r²SCAN+rVV10 on rev-vdW-DF2 geometries predicts that an ordered monolayer of the carboxylic acid C12H24O2 (R-COOH → RCOO* + ½ H2, R = undecyl) on bare (0001)-oriented cobalt surface (3.81 molecules/nm², 1 per cell) (remark: not checked against measurements; uncertain by about 0.2 μB) has a spin moment change Δms of the FM slab on coating of 0.3 μB per molecule.
DD-r²SCAN predicts that interstitial Ru in monoclinic HfO2 (space group P21/c) (in its lowest form at each charge) (remark: the supercell may bias an open shell's anisotropy; not checked against measurements) has a rate of change of the formation energy with equibiaxial tensile strain in (001), charge +1, Fermi level at the top of the valence band of -158 meV/% and a strain coefficient of the formation energy for uniaxial stress along [100], tension positive, charge state q = +1, EF = VBM of -74 meV/%.